First-principles data

- SnS-type monolayer of PbSnSe$_{2}$ (Sn and Se above, Pb and Se below), relaxed from a polar start: HSE06 on r2SCAN+rVV10 geometries (remark: not checked against measurements) E$_{VBM}$ − E$_{vac}$,above at k = 0.83·ΓX -4.866 eV, energy of the conduction band bottom at 0.84 of the Γ-to-Y line with the top-side vacuum level set to zero -3.298 eV
- gaseous AlC5H12N in the saturated vapor over solid Al2(C5H10N)2H4 (C5H10N has SMILES C1CC[N-]CC1), molecular crystal, space group P21/c, 2 formula units per primitive cell: r2SCAN+rVV10//rev-vdW-DF2 (remark: the same calculation in rev-vdW-DF2 missed its lab check on differences between like compounds; melting and decomposition are ignored) gas-phase mole fraction at the 1 Torr saturation temperature 1.6e-10
- ordered ZnSe$_{0.25}$S$_{0.75}$ in P-43m, #215, substitutional boron on the sulfur site, an ordered alloy: DD-RSH-CAM (remark: this charge state isn't settled) B–Zn nearest-neighbour bond length for charge -1 2.11 angstrom, displacement of B from the lattice site in charge state -1 0.00 angstrom, B–Zn nearest-neighbour bond length for charge -2 2.04 angstrom, displacement of B from the lattice site in charge state -2 0.00 angstrom
- a single Cu adatom at an A step (with a square microfacet) of Ti(0001): DFT-PBEsol (remark: the same calculation in r2SCAN+rVV10 missed its lab check on barriers) hopping activation energy on the upper side of the step, on the terrace 0.055 eV, activation energy for hopping down over the step edge, starting at the upper edge 0.784 eV, E$_{ES}$ (hopping), descent saddle relative to terrace saddle 0.835 eV, step-descent barrier by exchange, from the upper step edge 0.294 eV, ESB for descent by exchange (descent transition state relative to terrace transition state) 0.346 eV
- second transition state in the aqueous cleavage of the Ge-Ge bond of Ge(OH)3-GeH3 (a cluster model of germanium) by F⁻ with NH4⁺, 3 further explicit waters, etchant at 1 mol/L, its parts already together, associative path; at this point: Ge-Ge breaks: B3LYP-D4/C-PCM r(Ge–Ge_leaving) 3.621 angstrom, imaginary frequency magnitude 45 cm-1
- adsorbate-free Ge(100) with buckled Ge-Ge dimers in a p(2×2) arrangement, C atom (bonded to 3 H and Si; one of 3 alike) of intact adsorbed SiMe3(NMe2), coverage 0.78 per nm²: HSE06 ΔSCF on r2SCAN+rVV10 geometries (remark: not checked against measurements) C 1s core-level shift relative to C bonded to 3 H and one Si in gas-phase SiMe3(NMe2) -0.22 eV
- α-gallium nitride, substitutional indium on the gallium site adjacent to substitutional beryllium on the gallium site, charge 0, spin 1/2, about C1 symmetry, nucleus: Ga with 4 N at 1.93 to 1.96 Å, 1.94 Å from the atom with the most spin: DD-PBE0 on HSE06 geometries ⁶⁹Ga quadrupolar coupling constant C$_{Q}$ 14.3 MHz, Voronoi spin population of the atom -0.004 electrons
- cubic aluminum antimonide, substitutional sodium on the aluminum site, charge -2, no free-carrier scattering: PBEsol (partly with r2SCAN force constants) + T-matrix and Boltzmann transport (remark: the same calculation in r2SCAN missed its lab check on dopants that give free carriers; the defect's scattering is probably a little low; rough, as an atom is too loosely held to be harmonic) lattice thermal conductivity at 300 K for a defect concentration of 1 × 10¹⁷ cm⁻³ 40.2 W/m-K, 300 K lattice thermal conductivity at a defect density of 1E18 cm-3 37.2 W/m-K, lattice thermal conductivity κ$_{l}$ (300 K, 1e19 defects/cm³) 27.9 W/m-K, κ$_{latt}$(300 K) at a defect concentration of 1×10²⁰ cm⁻³ 12.3 W/m-K, κ$_{lat}$(300 K) at a defect concentration of 1×10²¹ cm⁻³ 3.85 W/m-K
- m-zirconia, substitutional niobium on the zirconium site adjacent to substitutional chlorine on the oxygen site, charge +1, spin 1/2, on the O site with 3 Zr at a mean 2.09 Å, about C1 symmetry, nucleus: Cl with 1 Nb at 2.37 Å, 2 Zr at 2.45 to 2.62 Å and 3 O at 2.63 to 2.70 Å, part of the defect, 2.37 Å from the atom with the most spin: PBEsol on HSE06 geometries Voronoi spin population of the atom 0.026 electrons
- amorphous In-Ga-Zn-O (In:Ga:Zn = 4:1:1), O atom (bonded to 2 In, 1 Ga and 1 Zn; 2.91 Å from the defect) at an O vacancy holding one H (charge +1; as H on metal; the missing O was bonded to 2 In and 1 Ga; nearest metals Ga at 1.7 Å, In at 2.4 Å, In at 2.6 Å, In at 3.3 Å and In at 3.6 Å): DFT-r2SCAN (remark: not checked against measurements; a learned potential made the glass; without the cell's charged background, about 0.2 eV higher per unit of positive charge; with the core hole its sign may differ) initial-state O 1s core-level binding energy shift relative to the O average in the defect-free film 0.09 eV, initial-state oxygen 1s core-electron binding energy minus that of the same atom without the defect 0.02 eV
- rhodium aluminide (RhAl) in Pm-3m, #221, bismuth diffusion via vacancies, on Rh's site, paired with a vacancy of Rh, rich limits set by the pure elements or spontaneous vacancies, ignoring other compounds: RPBE on r2SCAN geometries (remark: the same calculation in r2SCAN missed its lab check; may not be converged with the cell's size; an upper bound; diffusion in real samples may be far faster) activation energy for diffusion including vacancy formation in the rhodium-rich limit 4.24 eV, activation energy for diffusion including vacancy formation in the aluminum-rich limit 2.66 eV
- 2H-molybdenum diselenide, substitutional barium on the molybdenum site, in the growth that favours it most, with chemical potentials relative to the elements of -4.64 eV for Ba and -1.99 eV for Mo: r2SCAN+rVV10 with HSE06 band edges (remark: not checked against measurements) charge-state +1 formation energy (E$_{F}$ at the VB maximum) 7.49 eV, charge-state -1 formation energy (E$_{F}$ at the VB maximum) 8.05 eV, charge-state -2 formation energy (E$_{F}$ at the VB maximum) 8.93 eV, defect formation energy with E$_{F}$ halfway between the VBM and CBM 7.35 eV
- an extra Sn atom in silicon-rich hydrogenated amorphous silicon nitride (SiN:H) with 13% H, charge +2, mean over cells' lowest sites: DFT-r2SCAN (remark: this method missed its lab check; the glass is a bond-switching model) nearest-neighbour distance from Sn 2.33 angstrom
- silanol-terminated SiO$_{2}$(101) in the α-cristobalite structure, α$_{OH}$ = 4.9 OH/nm² (single silanols only), reaction O-W(NtBu)2(NMe2)* + O3 → O-W(NtBu)2(NMeCH2-OOOH)* (oxidant's insertion; following O-H* + W(NtBu)2(NMe2)2 → O-W(NtBu)2(NMe2)* + HNMe2; the grafted W is bonded to one O of the surface), 1.63 nm² cell: RPBE//r2SCAN+rVV10 (remark: not checked against measurements; an electron probably moves on adsorption; the surface has already gained unpaired spins) precursor-state adsorption energy before reaction (negative = bound) 0.47 eV
- Si(100)-(2×1), with one I on each dimer atom, etch step (*Si)2(*SiI)SiI + H2O(g) + H2O(g) → (*Si)2(*SiI)Si(OH) + HI(g) + H2O(g) (H2O replacing I, with a second H2O as the proton's relay), 1.18 nm² cell: r2SCAN+rVV10 (remark: includes the strain of a crowded layer) Si-O distance at the transition state (a bond that the reaction forms) 1.74 Å, O-H distance at the transition state (a bond that the reaction forms) 1.11 Å, I-H distance at the transition state (a bond that the reaction forms) 2.27 Å, transition-state O-H bond length, shorter of the two bonds broken 1.02 angstrom, transition-state O-H bond length, longer of the two bonds broken 1.29 angstrom, silicon–iodine separation in the transition state for the bond that breaks 3.32 angstrom
- Ti-site Mo at the (131) twin boundary in the C54 phase of TiSi$_{2}$, substituting for Ti 3.2 Å from the boundary plane, one solute atom per 0.73 nm², with a the shortest axis and c the longest: DFT-r2SCAN (remark: not checked against measurements) E$_{seg}$ relative to a substitutional site in bulk TiSi$_{2}$ (negative if bound) 0.19 eV
- Ru$_{2}$Al$_{3}$ in I4/mmm, #139, vacancy on the aluminum sublattice adjacent to an oxygen interstitial, vacancy on the 2a Al site: RPBE + defect scattering theory (remark: not checked against measurements; only metastable, as the same atoms are lower as a pair) direction-averaged residual resistivity per atomic percent in the dilute limit 53.7 μΩ cm per at.%
- clean Ag(111), ordered monolayer of the alkyne C12H5F17 (R-C≡CH → RCC* + ½ H2, R = 1H,1H,2H,2H-perfluorodecyl), 2.78 molecules per nm², 1 per cell: optB88-vdW on rev-vdW-DF2 geometries (remark: this kind of calculation missed its lab check; such changes were mostly too negative; noisy by about 0.05 eV) overlayer-induced change in work function ΔW 0.31 eV
- RuAl in Pm-3m, randomly placed Re atoms on Al sites, 11.8 per 100 lattice sites, or 24% of the Al sites: DFT-PBEsol electronic density of states at the Fermi energy, N(E$_{F}$) 0.41 states/(eV atom)
- 4H-silicon carbide, substitutional vanadium on the silicon site adjacent to substitutional phosphorus on the silicon site, 4H polytype, charge 0, spin 1, on the quasi-cubic site of Si and the quasi-cubic site of Si, about C1 symmetry, nucleus: Si with 4 C at 1.83 to 1.93 Å, 3.08 Å from the atom with the most spin: r2SCAN on HSE06 geometries Voronoi spin population of the atom 0.011 electrons
- gaseous Si(OMe)3(acac), name: (acetylacetonato)trimethoxysilane: r2SCAN-D4//ωB97X-D3(BJ) (remark: not checked against measurements) vertical ionization energy 8.27 eV, adiabatic ionization potential 7.79 eV, EA_vert 0.29 eV, adiabatic electron affinity E$_{ea}$ 0.93 eV, negative-ion vertical detachment energy 1.30 eV
- CaTiO$_{3}$ perovskite with 2 Ca→K and 2 Ti→Nb substitutions per 8 formula units, one quasi-random cell, stress-free, space group Cc, pseudocubic axes a ≤ b ≤ c: PBEsol on r2SCAN+rVV10 geometries (remark: not checked against measurements) average Born effective charge of O along the a axis -3.08 e, site-averaged b-axis Born effective charge of oxygen -3.08 e, ⟨Z*$_{cc}$⟩ of O -2.79 e
- Si$_{0.5}$Ge$_{0.5}$(100) with the buckled-dimer p(2×2) reconstruction, originally bare, with an adsorbed O density of 9.8 atoms nm⁻², reaction H2O(g) → O(surface) + H2(g), 1.23 nm² cell: HSE06//r2SCAN+rVV10 (remark: r2SCAN+rVV10 missed its lab check on metals; a rebuilt layer, which a real surface needn't reach; one random arrangement of the alloy) mean energy of reaction for building up this coverage from zero -1.39 eV
- amorphous In-Ga-Zn oxide (In:Ga:Zn = 1:1:2), In atom (bonded to 6 O at 2.07 to 2.39 Å), defect-free, quenched sample 7: r2SCAN with semicore states (remark: such values missed their lab check, which had only other elements; a learned potential made the glass) ¹¹⁵In nuclear quadrupole coupling constant (C_Q) -298 MHz